Simulation summary

Compound	Space group	System	Method	Remark	Result	measured
In3As2Sb(11-20) surface	P3m1, No. 156	6.6 Å film	DFT-LDA	-	CBM depth below vacuum 4.60 eV	-
PdNiSi2	Pmn21, No. 31	Co on the Pd site, 1 in 8	r2SCAN meta-GGA	-	DOS near EF (about ±0.4 eV) 0.275 states/eV per atom	-
WRuN	P4/nmm	(100) surface, 7.1 Å film	DFT (PBE)	-	DOS near EF (about ±0.2 eV) 0.660 states/eV per atom	-
NaCrSe2	R-3m, No. 166	vanadium on the Cr site, 1 in 7	DFT (PBE)	-	net magnetic moment of the simulation cell (spin only) 20 μB; highest spin magnetic moment among all atomic sites 3.016 μB	-
TiS2(110) surface	I-42d, No. 122	7.6 Å film	HSE03	-	CBM depth below vacuum 5.33 eV	-
rhombohedral Sb	R-3m	(11-20) surface, 4.4 Å film	PET-OMAD-S (machine-learned potential)	-	surface energy 0.31 J m-2	-
Cd5HgS5Se	P3m1, No. 156	neutral vacant Cd site (site 1 of 5), 36-atom cell	r2SCAN meta-GGA	doubtful: the moment doesn't fit the electron count, so bands are partly filled on this k-mesh	net magnetic moment of the simulation cell (spin only) 0.875 μB; highest spin magnetic moment among all atomic sites 0.104 μB	-
CaO(110) surface	-	13.3 Å film	r2SCAN meta-GGA	-	CBM depth below vacuum 1.05 eV	CaO (Fm-3m): electron affinity 1 eV